Compound & Space group & Theory & States at the Fermi level [per eV per atom] \\
\hline
AlAuNi & I4mm & DFT-r2SCAN & 0.36 \\